Q: What does r2SCAN meta-GGA give for Tl2CeU3O12 (R-3m, No. 166)?
A: The splitting of the top two valence bands is 0.00 eV.

Task: estimate the r2SCAN meta-GGA result for Sr2ScIr4Ge3 (P-4m2, No. 115).
Answer: ρλ along the worst axis 28.5 ×10⁻¹⁶ Ω m²

Q: What does r2SCAN meta-GGA give for Pt8As (I4/mmm, No. 139)?
A: The ε_2^inter(3 eV) is 14 and the ε_2^inter(5 eV) is 5.6.

Task: estimate the r²SCAN+rVV10 result for SrCaCo (C2/m).
Answer: Sr-4d N(E_F) per eV per Sr atom 0.48, Ca-3d N(E_F) per eV per Ca atom 0.24 and Co-3d N(E_F) per eV per Co atom 0.47

Q: What does r²SCAN+rVV10 shifted to the HSE06 gap give for Tl3PbI5 (P212121, No. 19)?
A: The photon energy at which the direct absorption coefficient reaches 1 μm⁻¹ is 3.27 eV, the computed absorption threshold measured from the band-gap energy is 0.11 eV, the photon energy at which the direct absorption coefficient reaches 10 μm⁻¹ is 3.46 eV, the direct contribution to the absorption coefficient at 589 nm is 0.00 per μm and the photovoltaic efficiency limit of a 0.5 μm film from direct optical transitions is 2.4 %.

Task: estimate the r2SCAN meta-GGA result for Ba2Pd4In5 (Fmmm, No. 69).
Answer: atomic volume 25 Å³ per atom

Q: What does r²SCAN+rVV10 give for Fr2PuBr6 (P-3m1, No. 164)?
A: The c-axis hole effective mass is 1.8 m_e.

Q: What does r²SCAN+rVV10 give for RuMo2Te4 (P1)?
A: The shear modulus μ is 25.1 GPa, the tensile modulus is 63.6 GPa, the lateral contraction ratio ν is 0.27, the ρ_calc is 7.55 g/cm3, the bulk modulus (K) is 45.4 GPa and the universal anisotropy factor A_U is 2.6.

Q: What does r²SCAN+rVV10 give for C10H10ClFN2OS (P-1, No. 2)?
A: The 2p-projected electron count per C site in the occupied bands is 2.7, the centre of gravity of the occupied C 2p states with respect to the top of the valence band is -5.47 eV, the 1s-projected electron count per H site in the occupied bands is 0.6, the centre of gravity of the occupied H 1s states with respect to the top of the valence band is -6.37 eV, the 2p-projected electron count per O site in the occupied bands is 4.6 and the centre of gravity of the occupied O 2p states with respect to the top of the valence band is -4.06 eV.

Q: What does r²SCAN+rVV10 give for C12H4CoS12 (P-1, No. 2)?
A: The E_f is 0.2 eV per atom.

Q: What does r²SCAN+U+rVV10 give for Fe(CO3)(O2) (P1)?
A: The bulk modulus B is 64 GPa.

Task: estimate the r²SCAN+rVV10 result for LiTlRuCl6 (P312).
Answer: ab-plane effective electron mass 37 m_e